When a N self-interstitial in gallium nitride (in the q = +3 charge state) is calculated with r²SCAN, the Bader charge of N (one atom 0.0 Å from the defect's centre) is -0.08 e, the Bader charge of N (one atom 1.1 Å from the defect's centre) is -0.25 e, the Bader charge of Ga (one atom 2.3 Å from the defect's centre) is 1.61 e, the Bader charge of Ga (mean over 2 atoms 2.5 Å from the defect's centre) is 1.55 e, the Bader charge of N (mean over 4 atoms 2.7 Å from the defect's centre) is -1.56 e and the Bader charge of Ga (mean over 2 atoms 3.0 Å from the defect's centre) is 1.64 e.
When CH3NH_ads → CH3N_ads + H_ads on silicon-terminated CoSi2(111) is calculated with harmonic transition-state theory on r2SCAN+rVV10//rev-vdW-DF2 (remark: the same calculation in rev-vdW-DF2 missed its lab check on barriers), the log10 of the forward rate constant in s⁻¹ (200 °C) is -1.5, the log10 of the forward rate constant in s⁻¹ (300 °C) is 1.1, the log10 of the forward rate constant in s⁻¹ (400 °C) is 3.0 and the log10 of the backward rate constant in s⁻¹ (300 °C, per site at unit coverages) is 6.0.
When the reaction HCl(g) → HCl(surface, split or whole) on initially clean beta-Si3N4(10-10) after adsorption of 4.5 × 10¹⁴ HCl molecules/cm² (1.32 nm² slab cell) is calculated with rev-vdW-DF2//r2SCAN+rVV10 (remark: not checked against measurements; a rebuilt layer, which a real surface needn't reach), the mean reaction energy (from zero up to this coverage) is -3.60 eV and the mean reaction energy (from 3.0 per nm² up to this coverage) is -2.79 eV.
When an unsupported ultrathin film of rutile-phase GeO2 (P42/mnm) consisting of 4 cation planes parallel to (110) ((2×1) surface cell, 2 × (O → NH) substitution per face per 36 Å²) is calculated with PBEsol on r2SCAN+rVV10 geometries (remark: not checked against measurements), the surface energy (mean of both faces, relative to the crystal and free NH3 and H2O at 0 K) is 1.1 J/m2, the energy relative to the bulk rutile (P42/mnm) phase and free NH3 and H2O at 0 K is 302.3 meV per cation and the energy change from the bare film (per O replaced by NH, taking up NH3 and giving off H2O, negative if favorable) is 0.093 eV.
We ran r²SCAN on an extra Mg atom in organosilicate glass (SiCOH) with one methyl group to three Si (in the 0 charge state, mean over the most stable site of each cell) (remark: the glass is a bond-switching model) and found that its Bader charge of Mg is 1.75 e and its net spin moment is 0 μB.
When a shorted metal-ferroelectric-metal structure of Pca2_1 Hf0.5Zr0.5O2(001) with W(110) as top and bottom electrodes (8 cation planes thick, ordered alloy, bcc W strained to fit the film, abrupt single-domain model, polarization counted from cubic fluorite, with 1/6 O added for each outermost cation at its top interface, polarized away from the top interface, at the interface that the polarization points away from) is calculated with r2SCAN+rVV10 (remark: not checked against measurements), the areal density of contacts from the film's Zr to the electrode's W is 13.9 per nm², the shortest length of contacts from the film's Zr to the electrode's W is 2.94 Å and the mean length of contacts from the film's Zr to the electrode's W is 3.53 Å.
We ran TASK on a regular As-As bond with added 2 H near the interface of Al2O3 on As-terminated In0.5Ga0.5As(001) (1.2 Å deep in In0.5Ga0.5As, interface 1, top As-terminated In0.5Ga0.5As(001)/Al2O3 interface) (remark: one site in one model; shallow levels aren't counted; includes a wider rearrangement of the stack) and found that its stable charge with the Fermi level at the VBM of In0.5Ga0.5As is 2 e and its stable charge with the Fermi level at the CBM of In0.5Ga0.5As is 0.00 e.
When a two-atom system of uncharged Si and Cr in free space (for the lowest-energy unrestricted determinant found) is calculated with scalar-relativistic PBE0 (remark: unlike r2SCAN's), the net number of unpaired spins (0.8 Å apart) is 2 and the net number of unpaired spins (1 Å apart) is 4.
When In at the W position in 2H-tungsten diselenide is calculated with r2SCAN+rVV10 (remark: this charge state isn't settled), the Bader charge of the In atom (defect charge -1) is 1.20 e.
We ran RPBE//rev-vdW-DF2 on CH2CH* + O* → CH2C* + OH* on Co(0001) (remark: not checked against measurements) and found that its reaction energy (each species adsorbed separately) is -0.03 eV.
When a surface Al atom (bonded to 6 Ru and 4 Al, and to Ga of the adsorbate; 0.1 Å below the adsorbate-free surface's top heavy atom) beside intact adsorbed GaMe3 on pristine RuAl(110) (coverage = 1.00/nm2) is calculated with r2SCAN ΔSCF on r2SCAN+rVV10 geometries (remark: its lab check passed, but had no case like this; its calibration, in a metal, may not carry over; at best metastable, as a reacted form is lower), the core-level Al 2p3/2 binding energy (from the Fermi level, calibrated to one measured line) is 71.77 eV.
We ran rev-vdW-DF2 on Mo((CH3)3CN)2(N(CH3)2) adsorbed on Mo(321) and found that its shortest bond from adsorbate Mo to surface Mo is 2.67 Å, its shortest bond from adsorbate N to surface Mo is 2.04 Å, its longest C-C bond length within the adsorbate is 1.54 Å, its longest Mo-N bond length within the adsorbate is 2.18 Å and its longest C-N bond length within the adsorbate is 1.50 Å.